formula, space group, method, result
C28H28CoN2O12, "P-1, triclinic", r2SCAN+rVV10, saturation magnetic polarisation Js 0.058 T
KCaCrF6, "P-31c, trigonal", r2SCAN+U, saturation magnetic polarisation Js 0.23 T
IrCu5, "C2/m, monoclinic", r2SCAN, saturation magnetic polarisation Js 0.065 T; spin polarization ratio at the Fermi level 17 %
YZrSn, "P4/nmm, tetragonal", r2SCAN, saturation magnetic polarisation Js 0.021 T; spin polarization ratio at the Fermi level -20 %
HfTiCoIr, "F-43m, cubic", r2SCAN, saturation magnetic polarisation Js 0.33 T; spin polarization ratio at the Fermi level 69 %
Ba14SrMg, "Amm2, orthorhombic", r2SCAN, saturation magnetic polarisation Js 0.001 T; spin polarization ratio at the Fermi level -9 %
CuCrV4O12, C2, r2SCAN+U, saturation magnetic polarisation Js 0.15 T
Tl2Ag2USe4, "C2/m, monoclinic", r2SCAN+rVV10, saturation magnetic polarisation Js 0.10 T
Ba3LaTi4O12, "P4/mmm, tetragonal", r2SCAN+U, saturation magnetic polarisation Js 0.046 T; spin polarization ratio at the Fermi level 87 %
LaHfSn, "P4/nmm, tetragonal", r2SCAN, saturation magnetic polarisation Js 0.095 T; spin polarization ratio at the Fermi level 4 %
Mo2Cr21C6, Fm-3m, r2SCAN, saturation magnetic polarisation Js 0.047 T; spin polarization ratio at the Fermi level -1 %
Ni5Pt6Sb, Immm, r2SCAN, saturation magnetic polarisation Js 0.39 T; spin polarization ratio at the Fermi level -55 %
CeEuP2, "R-3m, rhombohedral", r2SCAN+rVV10, saturation magnetic polarisation Js 0.81 T; spin polarization ratio at the Fermi level 100 %
Fe3Pd, "Fm-3m, cubic", r2SCAN, saturation magnetic polarisation Js 2.08 T; spin polarization ratio at the Fermi level -57 %
Na2U2ZrS6, "C2/m, monoclinic", r2SCAN, saturation magnetic polarisation Js 0.26 T; spin polarization ratio at the Fermi level 100 %
Sc4Sn2N, "I4/mmm, tetragonal", r2SCAN, saturation magnetic polarisation Js 0.050 T; spin polarization ratio at the Fermi level 40 %